DFT results

Formula & Space group & Case & Theory & Remark & Result \\
\hline
monoclinic zirconia & P2_1/c, No. 14 & Se-on-O substitution, on O bonded to 3 Zr at 2.09 Å on average, magnetization 0 μB per cell at charge +4 and 1 μB per cell at charge +3, not the lowest-energy form at charge +4 & HSE06 & it has rearranged away from the named sites; one charge is never the lowest (negative U); such values missed their lab check & PL FWHM (0 K, electron capture, initial charge +4) 0.50 eV \\
4H-silicon carbide & - & C-on-Si antisite paired with a P-on-Si substitution, kk configuration on Si sites, total magnetic moment 1 μ_B for q = 0 and 0 μ_B for q = -1 & HISS & one charge is never the lowest (negative U); such values missed their lab check & emission FWHM at 0 K for hole capture in charge state -1 0.67 eV \\
m-hafnium oxide & - & Ca-on-Hf substitution paired with H in an interstitial position, M_tot = 1 μ_B at q = -2, M_tot = 0 μ_B at q = -3, metastable state at q = -2 & HSE06 & one charge is never the lowest (negative U); the pair isn't bound at some charges; the host also self-traps holes; such values missed their lab check & emission FWHM at 0 K for hole capture in charge state -3 0.53 eV \\
HfZrO4 & Pc & La on Zr's site next to a vacancy of O, on the O site with 1 Hf + 2 Zr neighbours at a mean 2.11 Å, net spin 1 μB at charge 0 and 0 μB at charge -1 & r2SCAN & the host also self-traps holes; such values missed their lab check & emission FWHM at 0 K for hole capture in charge state -1 0.47 eV \\
β-silicon nitride & - & B-on-Si substitution paired with a N vacancy defect, nitrogen site having 3 silicon neighbours, mean distance 1.73 Å, excess of spin-up over spin-down worth 0 μB at charge +2 and 1 μB at charge +1 & r2SCAN & one charge is never the lowest (negative U); such values missed their lab check & PL FWHM (0 K, electron capture, initial charge +2) 0.62 eV \\
rutile tin dioxide & P4_2/mnm, No. 136 & Ag-on-Sn substitution, μ_tot(q = 0) = 1 μB, μ_tot(q = -1) = 2 μB & HSE06 & such values missed their lab check & emission FWHM at 0 K for hole capture in charge state -1 0.45 eV \\
diamond cubic silicon & Fd-3m, No. 227 & Ge substitutional paired with Fe in an interstitial position, μ_tot(q = +1) = 3 μB, μ_tot(q = 0) = 2 μB & HISS & the pair isn't bound at some charges; such values missed their lab check & emission FWHM at 0 K for hole capture in charge state 0 0.15 eV \\
carbon (C) & Fd-3m, No. 227 & N substitutional paired with a monovacancy, μ_tot(q = 0) = 1 μB, μ_tot(q = -1) = 2 μB & HISS & may be a broken-symmetry spin state; such values missed their lab check & PL FWHM (0 K, electron capture, initial charge 0) 0.23 eV; emission FWHM at 0 K for hole capture in charge state -1 0.25 eV \\
cubic yttrium oxide & Ia-3, No. 206 & Bi-on-Y substitution, yttrium site having 6 oxygen neighbours, mean distance 2.28 Å, excess of spin-up over spin-down worth 1 μB at charge +1 and 0 μB at charge 0 & HISS & one charge is never the lowest (negative U); the host also self-traps holes; such values missed their lab check & emission FWHM at 0 K for hole capture in charge state 0 0.57 eV \\
A-type lanthanum oxide & - & C-on-La substitution, μ_tot(q = +3) = 2 μB, μ_tot(q = +2) = 1 μB & DD-r²SCAN & the same atoms are lower as another defect; such values missed their lab check & PL FWHM (0 K, electron capture, initial charge +3) 0.48 eV \\
wurtzite AlN & P63mc & Cr on Al's site, net spin 4 μB at charge -1 and 5 μB at charge -2 & DD-r²SCAN & such values missed their lab check & emission FWHM at 0 K for hole capture in charge state -2 0.52 eV \\
rutile TiO2 & P42/mnm & vacancy of O, net spin 1 μB at charge +1 and 2 μB at charge 0 & DD-r²SCAN & depends on the cell's size; the host also self-traps holes; such values missed their lab check & emission FWHM at 0 K for hole capture in charge state 0 0.52 eV \\